Computed values

GFN1-xTB (tight binding) predicts that Pd₇In [No. 139] (at 7.5 GPa) has a volume per atom of 15 Å^3/atom.

PBEsol+D3 predicts that In₅N₂As₂Sb [No. 160] (remark: doubtful: it includes the strain energy of another functional's geometry) has a formation energy of 0.1 eV per atom.

DFT (LDA) gives Ca₄MgSe₅ [No. 166] (remark: doubtful: it includes the strain energy of another functional's geometry) a formation energy of -2.0 eV per atom.

DFT (r2SCAN) gives FeAg₃ [No. 221] (remark: not the ground state) a theoretical density of 9.611 g/cm³, a mean nearest-neighbour distance of 2.851 Å, a lattice parameter along the a axis of 4.032 Å and an avg. NN distance at the Fe site (12 neighbors) of 2.851 Å.

r2SCAN+rVV10 predicts that PdCu6Al7 [P2/m] has a calculated bandgap energy of 0.0 eV.

SevenNet-l3i5 (machine-learned potential) gives Y₃Pt₂AuIn₃ [No. 189] (remark: without LO-TO splitting) a highest phonon wavenumber at q = 0 (without LO–TO splitting) of 159 cm-1.

DFT (r2SCAN) gives NaCrTe2 [P-3m1] a formation energy of -0.8 eV per atom.

MACE-MPA-0 (machine-learned potential) predicts that Zn₃Ga₃Si₂TaO₁₄ [No. 150] (remark: without LO-TO splitting) has a highest phonon wavenumber at q = 0 (without LO–TO splitting) of 972 cm-1.

rVV10 gives C₁₂H₈N₂Te₄ [No. 2] (at 1 GPa) a volume per atom of 13 Å^3/atom.

hybrid DFT (HSE06) predicts that Cu₂CdSiSe₃Te [No. 8] has a calculated direct band gap of 1.410 eV and a m_h* (harmonic average over directions) of 0.359 mₑ.

DFT-PBEsol gives PtNi3SiGe [P-6m2] a volume per atom of 12 Å^3/atom.

hybrid DFT (HSE06) gives Nb₄Mn₄Ni₄Tl₃Ga [No. 215] (remark: not the ground state; doubtful) a volume per atom of 16 Å^3/atom.

hybrid DFT (HSE06) gives RhCo₂Pt₂Al₅ [No. 123] (remark: doubtful) a volume per atom of 13 Å^3/atom.

MACE-MPA-0 (machine-learned potential) predicts that CrFe₂Ru [No. 139] has a volume per atom of 12 Å^3/atom.

PET-OMat-S (machine-learned potential) predicts that MnAgIn2Te4 [I-42m] has a Voigt–Reuss–Hill shear modulus of 8.99 GPa, a Young's modulus (Voigt–Reuss–Hill average) of 24.64 GPa, an elastic stiffness c11 of 41.03 GPa, an elastic stiffness c12 of 26.49 GPa, an elastic stiffness c13 of 27.80 GPa and an elastic stiffness c33 of 38.38 GPa.

MACE-MPA-0 (machine-learned potential) predicts that Ba2IrZnO6 [Fm-3m] has a longitudinal wave velocity of the polycrystalline aggregate of 4.780 km s⁻¹, a transverse elastic wave velocity in the polycrystal of 2.391 km s⁻¹ and a Debye characteristic temperature from elastic data of 331.9 K.

DFT-PBEsol gives Ca₂Sn₄BiSb₃ [No. 6] a lattice parameter along the a axis of 4.558 Å, a b lattice parameter of 4.564 Å, a c of 13.28 Å, a theoretical density of 6.888 g/cm³, a mean nearest-neighbour distance of 3.224 Å and a conventional unit-cell parameter β of 99.82 degrees.

SevenNet-0 (machine-learned potential) predicts that Cu₂Cr₃NbS₈ [No. 166] has an incompressibility of 92 GPa.

DFT (r2SCAN) gives Ta₇Ni [No. 229] (ε_biax = +1.5% in the (110) plane) a volume per atom of 17 Å^3/atom.

DFT (r2SCAN) predicts that TcPdO4 [P21/c] has a shortest bond length from O to its first coordination sphere of 1.882 Å and a distance from oxygen to the furthest atom in its first coordination sphere of 2.108 Å.

SevenNet-l3i5 (machine-learned potential) predicts that Hf₃Pt₂CoAl₃ [No. 189] has an elastic stiffness c44 of 32.29 GPa, an isotropic Poisson ratio (VRH) of 0.441, a longitudinal wave velocity of the polycrystalline aggregate of 3.912 km s⁻¹, a transverse elastic wave velocity in the polycrystal of 1.270 km s⁻¹ and a Debye characteristic temperature from elastic data of 167.0 K.

MS-PBEl gives WNi₅PtCu₅ [No. 8] (at 10 GPa) a calculated bandgap energy of 0.0 eV.

TASK gives lithium aluminum selenide (LiAlSe₂) [No. 122] (ε_[100] = -0.8%, uniaxial) a m_h* (harmonic average over directions) of 0.690 mₑ.

DFT (r2SCAN) predicts that Li₂Ba₂AsBi [No. 187] has a volume per atom of 30 Å^3/atom.